First-principles data

N12-SX predicts that the (100) surface of Ag2ClBr (Fmm2) (5.6 Å film) has an ionization potential of 6.6 eV.
EAM (force field) gives Ag3 Cu2 Pt2 (Fmmm) (remark: doubtful: it relaxed to a cell whose proportions differ from the given one's by over 8%) an enthalpy of mixing ΔH_mix from the I4/mmm end members Ag3Cu4 and Ag3Pt4 of -13.89 meV/atom.
DFT-r2SCAN predicts that a neutral interstitial H atom (H_{i}) in As2 B5 P2 Sb1 (R3m) (30-atom cell, from the pure elements) has a formation enthalpy of 1.7 eV.
DFT-HSE06 gives TiTaNb6 (Amm2) an average DOS within approximately ±0.4 eV of the Fermi level of 1.147 states/eV per atom.